Simulation summary

(110) Ir5Ru surface (space group No. 123), 7.6 Å film | PBEsol | E_vac − EF: 5.56 eV
L12 AgCu3 (space group Pm-3m), (111) surface, 4.3 Å film | HSE06 (remark: doubtful) | E_vac − EF: 4.68 eV
(111) Co6BSn2 surface (space group No. 225), 8.6 Å film | HSE06 (remark: doubtful) | E_vac − EF: 4.16 eV
WV2Si2, slab cut parallel to the (100) plane, about 10 Å thick (on the ordered crystal's own axes) | PBEsol | E_vac − EF: 4.73 eV
(10-10) alpha2-AlTi3 surface, 4.9 Å film | LDA | E_vac − EF: 3.63 eV
(001) Al2PtBa surface (space group No. 63), 3.7 Å film | rev-vdW-DF2 | E_vac − EF: 3.47 eV
(100) Cu2Ag7 surface (space group No. 12), 17.3 Å film | HSE06 | E_vac − EF: 4.06 eV
(010) AuCa2Ge2 surface (space group No. 12), 8.9 Å film | r²SCAN | E_vac − EF: 3.38 eV
(100) GaCu2Y2 surface (space group No. 71), 4.1 Å film | r²SCAN | E_vac − EF: 3.22 eV
(10-10) AgTaS2 surface (space group No. 194), 5.7 Å film | r²SCAN | E_vac − EF: 4.40 eV
PdZr6Se2, slab cut parallel to the (10-10) plane, about 13 Å thick (on the ordered crystal's own axes), with Hf for the outermost Zr | HISS (remark: doubtful: this k-mesh is coarse for a metal) | E_vac − EF: 3.78 eV
(100) GaRhRuTa surface (space group No. 119), 4.1 Å film | PBEsol | E_vac − EF: 4.56 eV
FeB-type HfSi (space group Pnma), (001) surface, 7.8 Å film | PBEsol | E_vac − EF: 4.10 eV
Rh2B, (001) film, about 8 Å thick, with Pd for the outermost Rh | HSE06 | E_vac − EF: 4.81 eV
(110) Pd5Hf3 surface (space group No. 123), 7.2 Å film | WC | E_vac − EF: 4.04 eV
(010) Sn4RhLa2 surface (space group No. 38), 11.5 Å film | PBEsol | E_vac − EF: 3.72 eV
AgAu3Sn (space group C2/c), (110) surface, 9.1 Å film | HISS | E_vac − EF: 4.73 eV
As5P (space group No. 39), two-dimensional crystal, 2 layers | LDA (remark: doubtful) | E_vac − EF: 4.00 eV
(100) AlLa2Si surface (space group No. 11), 11.7 Å film | AM05 | E_vac − EF: 2.72 eV
Sc3ZnGa3Ge2 (space group P-62m), (10-10) surface, 5.9 Å film | r2SCAN+D3(BJ) | E_vac − EF: 3.36 eV
(010) InZr4Sc surface (space group No. 65), 7.1 Å film | LDA | E_vac − EF: 3.45 eV
(110) AuGeP2 surface (space group No. 122), 3.9 Å film | r2SCAN+SOC | E_vac − EF: 5.22 eV
Sc2CoIn (space group P4/mmm), (110) surface, 8.9 Å film | PBEsol | E_vac − EF: 3.87 eV
(010) TiZr2HfN4 surface (space group No. 12), 7.9 Å film | PBEsol | E_vac − EF: 3.19 eV
TiTa2NbC4 (space group P4/mmm), (110) surface, 11.0 Å film | r²SCAN | E_vac − EF: 3.59 eV
(010) IrY3 surface (space group No. 62), 9.2 Å film | r²SCAN | E_vac − EF: 2.88 eV
Zr2InAl (space group Pmmm), (110) surface, 7.5 Å film | r²SCAN | E_vac − EF: 4.12 eV
GaIn2Sr4, slab cut parallel to the (10-11) plane, about 14 Å thick (on the ordered crystal's own axes), with Ba for the outermost Sr | HSE06 | E_vac − EF: 2.59 eV
(100) Sn3Ag8 surface (space group No. 12), 13.6 Å film | r2SCAN+SOC | E_vac − EF: 4.23 eV
(100) Cr2Sr3O8 surface (space group No. 5), 12.9 Å film | LDA | E_vac − EF: 2.96 eV
(100) Ti6CN2O3 surface (space group No. 12), 6.4 Å film | r²SCAN | E_vac − EF: 2.32 eV
(100) Zn3Ni2Hf2 surface (space group No. 12), 8.2 Å film | HISS+SOC | E_vac − EF: 3.75 eV